At the AM05 level, CaNbO3 (I4/mcm) shows a density of states within about 0.4 eV of the Fermi level of 0.308 states/eV per atom.

According to GW (G0W0 from HSE06), CsRbLi4BiSb (Pmm2) has a theoretical smallest direct gap of 1.506 eV.